## GeTe (space group F4̄3m)
rev-vdW-DF2 results
energy difference ΔE vs. the rock salt (B1) structure: 305.5 meV/atom